Simulation summary

Q: What does LAK on r2SCAN geometries give for a Zn atom (bonded to 4 O; 2.50 Å from the defect) at interstitial H (charge +1; as a hydroxyl; nearest metals Zn at 2.5 Å, Ga at 2.5 Å, Zn at 2.5 Å, Ga at 2.7 Å and Zn at 3.0 Å) in amorphous InGaZnO4 of low density (5.53 g/cm³) (remark: such values missed their lab check; a learned potential made the glass; the sign means little, as η is near 1)?
A: The ⁶⁷Zn C_Q is 26.4 MHz.